| crystal | case | functional | remark | E(+3/+1) − Ev, m-HfO₂ [eV] |
|---|---|---|---|---|
| near-interface V_O–H defect in the m-HfO₂(001)/a-SiO₂ stack | defect depth 0.5 Å from interface 2, host m-HfO₂ | r²SCAN | one site in one model; the passivant doesn't stay bonded at the defect; includes a wider rearrangement of the stack; its depth differs with its charge; the same calculation in HSE06 missed its lab check | 1.79 |